When ilmenite silver antimonate (R-3, #148) is calculated with r2SCAN+U, the formation energy from the elements is -1.22 eV per atom.